First-principles data

r²SCAN run on TaRuNiCo [#47] finished: DOS within ~0.2 eV of EF = 0.590 states/eV per atom, mean magnitude of the group velocity on the Fermi surface = 4.060 10⁵ m/s, spin polarisation near the Fermi level = -38.22 %, maximum site-projected spin moment = 1.266 μ_B
PW91 run on InTe [Fm-3m], -3% uniaxial strain along [001], other dimensions held finished: DOS within ~0.2 eV of EF = 0.488 states/eV per atom, mean magnitude of the group velocity on the Fermi surface = 9.209 10⁵ m/s
GGA-PBEsol run on SrSnZr2O6 [#123], under 4 GPa finished: atomic volume = 13.8 Å³/atom
GGA-PBE run on Er3Ni2ZnB [#227] finished: atomic volume = 18.4 Å³/atom
HSEsol run on GaS, sheet finished: electron affinity χ = 3.64 eV
GGA-PBE run on BaSrZn2Ge2 [#187] finished: lattice parameter along the a axis = 4.388 Å, lattice parameter c = 9.629 Å, calculated density = 5.180 g cm⁻³, mean nearest-neighbour (NN) spacing = 2.848 Å
PBE+U run on KMnOF3 [#55] finished: atomic volume = 15.0 Å³/atom
DFT-LDA run on Si2GeO6 [#21], (001) in-plane biaxial strain of +2%, no out-of-plane cell relaxation finished: electron effective mass = 0.53 m₀
SevenNet-0 (machine-learned potential) run on ordered Ga0.5Al0.5Bi [#115], +1.5% shear, axes [100] and [001] finished: strain energy = 0.289 meV per atom, σ_shear = 0.182 GPa
PET-MAD-S 1.6 (machine-learned potential) run on AuIn2Sn2Sb [#160], under biaxial strain of +1.2% in the (0001) plane finished: strain energy = 1.512 meV per atom, mean in-plane stress (negative in compression) = 0.705 GPa
MACE-MPA-0 (machine-learned potential) run on In3PAsSb [#8] finished: E_form = -0.18 eV per atom
GGA-PBE run on Co2Si5 [#123] finished: DOS within ~0.4 eV of EF = 0.454 states/eV per atom, spin polarisation near the Fermi level = -24.73 %, maximum site-projected spin moment = 0.516 μ_B